Simulation summary

Q: What does DFT-r2SCAN give for orthorhombic calcium thiogallate (space group No. 66)?
A: The min. optical phonon freq. at Γ (imag. as negative) is 58.07 cm⁻¹, the average lattice thermal conductivity at 300 K is 3.130 W/m-K and the direction-averaged lattice contribution to the thermal conductivity at 300 K with every element isotopically pure is 3.159 W/m-K.